DFT results

PBEsol+D3 run on Na₃Cl₂Br [I4/mmm, No. 139], neutral Na-site vacancy (V_Na) (next to 4 Br and 2 Cl), 30-site supercell finished: total spin moment ms of the cell = 1 Bohr magnetons, maximum site-projected spin moment = 0.194 Bohr magnetons